First-principles data

RuLaBa2O6 (R-3), substitutional Y impurity at the Ba site, substituted fraction x = 1/6
functional: PBE0
remark: not the ground state
calculated ε(lowest unoccupied) − ε(highest occupied): 0.434 eV
cell spin magnetic moment: 8 μ_B
maximum site-projected spin moment: 1.847 μ_B

Ba3CaRu2O9 (P63/mmc)
functional: WC
remark: not the ground state
calculated ε(lowest unoccupied) − ε(highest occupied): 0.131 eV

Ga2In5As7 (Cm), substitutional Sn impurity at the Ga site (site 1 of 2), substituted fraction x = 1/6
functional: PBEsol
calculated ε(lowest unoccupied) − ε(highest occupied): 0.000 eV

ordered K0.6Na0.4I (Immm), substitutional Te impurity at the I site (next to 4 K and 2 Na), substituted fraction x = 1/15
functional: evGW@r²SCAN
calculated ε(lowest unoccupied) − ε(highest occupied): 3.437 eV

double perovskite TaAlSr2O6 (Fm-3m), substitutional In impurity at the Sr site, 25% In-doped
functional: r2SCAN
calculated ε(lowest unoccupied) − ε(highest occupied): 0.000 eV

InGa4Sb5 (I-4)
functional: LDA
calculated ε(lowest unoccupied) − ε(highest occupied): 0.000 eV

MoV2TiO6 (R3), substitutional Nb impurity at the Ti site, substituted fraction x = 1/4
functional: N12
remark: doubtful
calculated ε(lowest unoccupied) − ε(highest occupied): 0.000 eV

SnAlAgSe4 (I-4), substitutional Cl impurity at the Se site, substituted fraction x = 1/20
functional: LDA
calculated ε(lowest unoccupied) − ε(highest occupied): 0.055 eV

ZrHf3S2Se6 (P3m1), substitutional P impurity at the S site (site 1 of 2), substituted fraction x = 1/8
functional: r²SCAN+rVV10
calculated ε(lowest unoccupied) − ε(highest occupied): 0.000 eV

Bi2PbS4 (R-3m), neutral Pb antisite on the Bi site, 28 atoms per supercell
functional: HSE06
remark: doubtful: a missing or small moment may come from starting with too little spin, or none
calculated ε(lowest unoccupied) − ε(highest occupied): 0.000 eV

V2CaO6 (C2/m), substitutional Re impurity at the vanadium site, 16.7% Re-doped
functional: DD-RSH-CAM
calculated ε(lowest unoccupied) − ε(highest occupied): 3.698 eV
maximum site-projected spin moment: 1.018 μ_B

SnPb3S2Se2 (Pmm2), substitutional P impurity at the Se site (next to 6 Pb), substituted fraction x = 1/8
functional: LDA
calculated ε(lowest unoccupied) − ε(highest occupied): 0.000 eV

AuRbTe (P6_3/mmc), substitutional As impurity at the Te site, substituted fraction x = 1/8
functional: PBEsol
calculated ε(lowest unoccupied) − ε(highest occupied): 0.000 eV

Cd3Hg3S2Te4 (Pm), Sb substituting for Te (site 3 of 4), 1 in 8
functional: r2SCAN
calculated ε(lowest unoccupied) − ε(highest occupied): 0.000 eV

Al6C3N2 (R-3m), Nb substituting for Al (next to 1 N), 1 in 24
functional: mBEEF
calculated ε(lowest unoccupied) − ε(highest occupied): 0.000 eV

stannite SnZnAg2Te4
functional: LDA
calculated ε(lowest unoccupied) − ε(highest occupied): 0.000 eV

AlGaNP (Pmn2_1), substitutional Mn impurity at the Al site, 25% Mn-doped
functional: LDA
remark: doubtful: the moment doesn't fit the electron count, so bands are partly filled on this k-mesh
calculated ε(lowest unoccupied) − ε(highest occupied): 0.000 eV

AlIn4AsSb4 (P1), substitutional Pb impurity at the In site (site 4 of 4), substituted fraction x = 1/12
functional: GAM
calculated ε(lowest unoccupied) − ε(highest occupied): 0.000 eV

AgNCO (P2_1/m), substitutional Sb impurity at the Ag site, substituted fraction x = 1/8
functional: CAM-B3LYP
calculated ε(lowest unoccupied) − ε(highest occupied): 3.959 eV
cell spin magnetic moment: 2 μ_B
maximum site-projected spin moment: 0.539 μ_B

ordered InP0.625Sb0.375 (Cm), neutral Sb antisite on the P site (site 1 of 5), 32 atoms per supercell
functional: HSE06
calculated ε(lowest unoccupied) − ε(highest occupied): 0.051 eV

Sn2Pb2SeTe3 (C2/m), substitutional Cl impurity at the Te site (next to 4 Pb and 2 Sn), 16.7% Cl-doped
functional: r2SCAN
calculated ε(lowest unoccupied) − ε(highest occupied): 0.000 eV

Ga7As5Sb2 (Cm), substitutional S impurity at the Sb site (site 1 of 2), substituted fraction x = 1/6
functional: SG4
calculated ε(lowest unoccupied) − ε(highest occupied): 0.000 eV

In2Si2O7 (C2/m), Co substituting for In, 1 in 6
functional: r²SCAN+rVV10
calculated ε(lowest unoccupied) − ε(highest occupied): 0.925 eV

ST12 Ge, substitutional Li impurity (site 1 of 2), substituted fraction x = 1/48
functional: HSE06
calculated ε(lowest unoccupied) − ε(highest occupied): 0.000 eV

ordered PbSe0.5Te0.5 (P2/m), substitutional I impurity at the Se site (site 2 of 2), substituted fraction x = 1/6
functional: HSE06
calculated ε(lowest unoccupied) − ε(highest occupied): 0.000 eV

VP2O7 (P2_1)
functional: HSEsol
calculated ε(lowest unoccupied) − ε(highest occupied): 2.667 eV
maximum site-projected spin moment: 0.847 μ_B

ferroelectric TaLiO3, substitutional Ni impurity at the Ta site, substituted fraction x = 1/8
functional: HSE06
calculated ε(lowest unoccupied) − ε(highest occupied): 0.000 eV
cell spin magnetic moment: 1 μ_B
maximum site-projected spin moment: 0.501 μ_B

chalcopyrite CdSiAs2 (I-42d), Rh substituting for Cd, 1 in 8
functional: LDA
calculated ε(lowest unoccupied) − ε(highest occupied): 0.000 eV

Zr2TiSiO8 (Cmm2), neutral Ti vacancy, 48-atom cell
functional: r2SCAN
calculated ε(lowest unoccupied) − ε(highest occupied): 0.245 eV

rhombohedral double perovskite TaBiBa2O6, substitutional Cr impurity at the Ta site, substituted fraction x = 1/4
functional: HSE06
calculated ε(lowest unoccupied) − ε(highest occupied): 0.222 eV
cell spin magnetic moment: 1 μ_B
maximum site-projected spin moment: 1.106 μ_B

SnPb7S8 (P4/mmm), substitutional P impurity at the S site (site 3 of 4), substituted fraction x = 1/16
functional: HSE06
calculated ε(lowest unoccupied) − ε(highest occupied): 0.000 eV

Zn3Hg2Se3Te2 (Cm)
functional: PBEsol
calculated ε(lowest unoccupied) − ε(highest occupied): 0.000 eV